orthorhombic Cs2P2Sn (Ibam) by r2SCAN+rVV10 → crystal density 4.05 g/cc, signed distance to the hull of all other phases (positive above) 9 meV per atom, cohesive energy 2.95 eV per atom
CsK4CuAs2 (P63/mmc) by r2SCAN+rVV10 → shear modulus G 8 GPa, elastic modulus 20 GPa